Task: estimate the GLLB-SC result for In₂GaAlS₆ [P6̄m2, hexagonal].
Answer: calculated E_g (direct) 1.302 eV